With RPBE, we obtain for a Rb3 S12 Sc8(001) slab (P2/m, monoclinic) a H2O adsorption energy using the revised PBE functional of Hammer, Hansen and Nørskov of -0.54 eV.

Calculations on a Ni1 O3 Rh1(01-12) slab (R3c, rhombohedral) (slab: large) with RPBE yield a H2O adsorption energy using the revised PBE functional of Hammer, Hansen and Nørskov of -0.75 eV, a NH3 adsorption energy using the revised PBE functional of Hammer, Hansen and Nørskov of -1.21 eV and a H2O adsorption energy minus NH3 adsorption energy using the RPBE functional of 0.46 eV.

With RPBE, we obtain for a Mo2 N10 Rb1 Ta7(0001) slab (P-6m2, hexagonal) a H2O adsorption energy using the revised PBE functional of Hammer, Hansen and Nørskov of -0.79 eV.

With RPBE, we obtain for a Ba2 Mn1 O3(011) slab (Pnma, orthorhombic) a H2O adsorption energy using the revised PBE functional of Hammer, Hansen and Nørskov of -0.61 eV.